Calculations on ullmannite-type PdSbTe with r2SCAN meta-GGA yield a real part of the dielectric function at 633 nm of 3.1 and an absorptive part ε2 of the complex permittivity for 633 nm light of 22.

Calculations on Pd₇P₂Te [I4/mmm, no. 139] with r2SCAN meta-GGA yield a real part of the dielectric function at 633 nm of -2.3 and an absorptive part ε2 of the complex permittivity for 633 nm light of 12.

Calculations on NbNiSn [P63/mmc] with r2SCAN meta-GGA yield a real part of the dielectric function at 633 nm of 5.1 and an absorptive part ε2 of the complex permittivity for 633 nm light of 19.

Calculations on Y2NiRuGa4 [Amm2] with r2SCAN meta-GGA yield a real part of the dielectric function at 633 nm of 1.1 and an absorptive part ε2 of the complex permittivity for 633 nm light of 19.

With r2SCAN meta-GGA, we obtain for In₃Pt₄Ba₂ [Cmce, no. 64] a real part of the dielectric function at 633 nm of -2.9 and an absorptive part ε2 of the complex permittivity for 633 nm light of 14.

Calculations on Zr10Zn3Bi3 [P-62m] with r2SCAN meta-GGA yield a real part of the dielectric function at 633 nm of 1.2 and an absorptive part ε2 of the complex permittivity for 633 nm light of 21.

With r2SCAN meta-GGA, we obtain for ZnMg₄Ca₂ [R3̄m, no. 166] a real part of the dielectric function at 633 nm of -18 and an absorptive part ε2 of the complex permittivity for 633 nm light of 12.

With r2SCAN meta-GGA, we obtain for SnCuPdRh [F4̄3m, no. 216] a real part of the dielectric function at 633 nm of -5.1 and an absorptive part ε2 of the complex permittivity for 633 nm light of 14.